First-principles data

According to r2SCAN+SOC, TiMo3 in #71 has a volume of 16 Å^3/atom.
At the r²SCAN level, TiNi4 in I4/m shows a density of states N(E) averaged over approximately E_F ± 0.2 eV of 1.240 states/eV per atom.